DFT results

Compound; Space group; Method; Specific surface energy [J/m^2]
O7 Rh2 Zr2 (211); Fd-3m, #227; r2SCAN meta-GGA; 2.01